DFT results

Task: estimate the HSEsol result for orthorhombic Br2 Cl1 Cs1 Pb1 (space group Cmcm).
Answer: net moment 0.00 μB/atom